Formula  Symmetry  System  Theory  Outer atoms move out from slab middle (Sc) [Å]
Sc9Ga3O2 (10-10)  P-3m1  terminated by a half layer of Sc, with ScGaO, 2 Sc and ScGa beneath  r²SCAN  -0.08